ZrNbGaC in P63mc
functional: GGA-PBEsol
phonon-induced electrical resistivity parallel to the basal plane at 300 K: 24.95 μΩ cm
phonon-limited electrical resistivity ρ_c at 300 K: 21.52 μΩ cm
λ: 0.244
electron MFP at 300 K: 10.02 nm

Ta2ZnGa3 in R-3m
functional: r²SCAN
phonon-induced electrical resistivity parallel to the basal plane at 300 K: 15.33 μΩ cm
phonon-limited electrical resistivity ρ_c at 300 K: 17.20 μΩ cm
λ: 0.254
electron MFP at 300 K: 12.67 nm

Cu2HfZr3 in No. 99
functional: r²SCAN
phonon-induced electrical resistivity parallel to the basal plane at 300 K: 31.56 μΩ cm
phonon-limited electrical resistivity ρ_c at 300 K: 46.95 μΩ cm
λ: 0.374
electron MFP at 300 K: 6.059 nm

AlBaCuSi2 in No. 119
functional: r²SCAN
phonon-induced electrical resistivity parallel to the basal plane at 300 K: 40.33 μΩ cm
phonon-limited electrical resistivity ρ_c at 300 K: 64.59 μΩ cm
λ: 0.406
electron MFP at 300 K: 7.274 nm